DFT results

the reaction Al(N(CH3)2)Br* → AlBr* + N(CH3)2* on Al-terminated D023-ZrAl3(110) was studied in RPBE//rev-vdW-DF2 (remark: this method puts whole depositions too far uphill), where its ΔE of reaction with adsorbates at infinite separation equals 0.05 eV. The reaction P=O + HCl → P(Cl)-OH of one molecule with one P=O bond in glassy phosphosilicate network of composition Si32P4O74 with 0.125 P atoms per Si (at a 1.45 Å P=O bond chosen for low transition-state and product energies, attacked P: 4 O, double-bond O: 1 P) was studied in r2SCAN on r2SCAN+rVV10 geometries (remark: the same calculation in r2SCAN+rVV10 missed its lab check on reaction energies; the glass is a bond-switching model), where its energy of reaction from the separated gas molecule and glass, negative when energetically favored equals 0.95 eV.